Computed values

Calculations on Ba2N3Ta in C2/c with MACE-MPA-0 (machine-learned potential) yield a formation energy per atom of -1.1 eV atom⁻¹.

Calculations on Bi2O6SrTi in R3 with SevenNet-l3i5 (machine-learned potential) yield a formation energy per atom of -2.1 eV atom⁻¹.